Computed values

formula  symmetry  system  functional  remark  result
In₂Ni₃Te₂  C2/m, #12  +0.5% equibiaxial strain in (100)  PET-OMAD-S (machine-learned potential)  -  strain energy per atom 0.332 meV per atom; average of the two in-plane principal stresses (tension taken as positive) 0.419 GPa
ordered Sn₀.₂₅Si₀.₇₅S₂  C2, #5  in the unit cell of SnSi₃Se₈  GGA-PBEsol  -  calculated smallest direct gap 2.352 eV
CoPt3Ni4  Imm2  +1% biaxial strain in the (100) plane  GGA-PBEsol  -  net magnetization 0.7 μB per atom
Ru2AgNiAl4  P4mm  -  HSE  -  average DOS within approximately ±0.2 eV of the Fermi level 0.280 states/eV per atom; G_VRH 85.75 GPa; Hill-averaged Young's modulus 217.6 GPa; elastic modulus C11 293.2 GPa; elastic modulus C12 115.7 GPa; elastic modulus C13 108.5 GPa
AgSc₂  I4/mmm, #139  -  r2SCAN+rVV10  doubtful: it includes the strain energy of another functional's geometry  heat of formation -0.1 eV per atom
Cu6Si  R-3m  -  LDA  -  heat of formation 0.0 eV per atom
NbAl3CN3  P3m1  -  OFR2  -  calculated VBM–CBM gap 0.0 eV
O₆Sc₂Sr₃  I4/mmm, #139  -  HSE  -  calculated smallest direct gap 4.030 eV
NaNdO2  R-3m  at 9 GPa  MS1  -  net magnetization 0.8 μB per atom
CaGeO₇SiTi  P1, #1  in the unit cell of CaZrSiGeO₇  DD-PBE0  -  calculated VBM–CBM gap 5.1 eV
Cl₆CsCuIr  P312, #149  -  SevenNet-l3i5+D3(BJ) (machine-learned potential)  -  heat of formation -0.9 eV per atom
NbMoCu2Al4  C2  -  r²SCAN  -  heat of formation -0.2 eV per atom
FH₅Rb₂Sn  I4mm, #107  -  optPBE-vdW  -  optical absorption threshold at 10 per micron 4.606 eV; reflectivity at 589 nm 8.132 %; optical constant n at 589 nm 1.798; 589 nm extinction coefficient 0.000; optical constant n at 193 nm 2.022; 193 nm extinction coefficient 1.228
Cd₆Mg₂Sr  Immm, #71  -  GGA-PBEsol  -  V/N 23 Å^3/atom
O₂PbS₂SrZn₂  P3m1, #156  uniaxially strained by +2.4% along [112̄0]  r2SCAN+rVV10  -  a 3.855 angstrom; cell length c 11.76 angstrom; density 5.634 g/cm³; mean nearest-neighbor separation 2.146 angstrom; shortest center-to-vertex distance in the O coordination polyhedron 1.903 angstrom; longest O–X distance (X = first-shell neighbor) 1.919 angstrom
ordered SnS₀.₅Te₁.₅  P3̄m1, #164  -  rev-vdW-DF2  -  calculated VBM–CBM gap 0.0 eV
wurtzite indium antimonide  -  shear strain of +1.12% between the [112̄0] and [0001] directions  HSE  doubtful: the k-mesh, or the interpolation on it, may be too coarse  strain energy per atom 0.329 meV per atom; σ_shear 0.265 GPa
Au₄Cr₃Pt  P2/m, #10  +2.4% [100] uniaxial strain, lateral dimensions fixed  r²SCAN  -  net magnetization 0.0 μB per atom
B2 VRu  Pm-3m  -1.2% uniaxial strain along [111]  mBEEF  -  average DOS within approximately ±0.2 eV of the Fermi level 1.550 states/eV per atom; mean Fermi velocity ⟨v_F⟩ 3.286 10⁵ m/s; strain energy per atom 1.254 meV per atom; uniaxial normal stress (compression negative) -2.973 GPa
S₆Y₅  C2/m, #12  -  MS-PBEl  -  average DOS within approximately ±0.4 eV of the Fermi level 0.350 states/eV per atom
In₂LaPdSi  I4mm, #107  shear strain of +3.6% between the [001] and [100] directions  r²SCAN  -  calculated VBM–CBM gap 0.0 eV
titanium oxyfluoride  P4/mmm, #123  -  MACE-MPA-0 (machine-learned potential)  -  K_0 133 GPa
SnCd4S2Te3  I4mm  -  vdW-DF  -  calculated VBM–CBM gap 0.0 eV
TiCo  Pm-3m  -1.2% uniaxial strain along [111]  WC  -  average DOS within approximately ±0.2 eV of the Fermi level 1.153 states/eV per atom; mean Fermi velocity ⟨v_F⟩ 3.209 10⁵ m/s; spin polarization around the Fermi energy 9.08 %; maximum site-projected spin moment 0.768 Bohr magnetons; strain energy per atom -8.628 meV per atom; uniaxial normal stress (compression negative) -2.254 GPa
MnNb₆Tl  Pm3̄, #200  -  rMS-RPBEl  -  V/N 17 Å^3/atom
C₂₈H₁₆N₂  C2/c, #15  -  r2SCAN+D3(BJ)  doubtful  directionally averaged hole effective mass (harmonic mean) 4.683 m0
AgGaO₈Se₂  C2/m, #12  uniaxially strained by +3.6% along [001]  r²SCAN  -  V/N 14 Å^3/atom
Cl₆InKTiTl  R3, #146  (112̄0) biaxial strain, ε_∥ = +2%, ε_⊥ = 0  HSE  -  mean nearest-neighbor separation 2.672 angstrom; shortest center-to-vertex distance in the K coordination polyhedron 3.240 angstrom; longest K–X distance (X = first-shell neighbor) 3.306 angstrom
AuPd₃Ti₄  Pm, #6  -  HSE  doubtful  heat of formation -0.6 eV per atom
Co₄Mn₃  I4mm, #107  -  r²SCAN  -  V/N 12 Å^3/atom
HfS₈SnV₂  P2/m, #10  AFM stacking of FM (001) layers  r²SCAN  doubtful: it includes the strain energy of another functional's geometry  energy relative to the solution obtained from ferromagnetic initial spins 2.67 meV per V atom
Ag₄Al₃La  R3̄m, #166  -  r²SCAN  -  density 6.877 g/cm³; mean nearest-neighbor separation 2.711 angstrom; a 4.464 angstrom; cell length c 27.34 angstrom; mean first-shell distance ⟨R⟩ for the Ag site 2.873 angstrom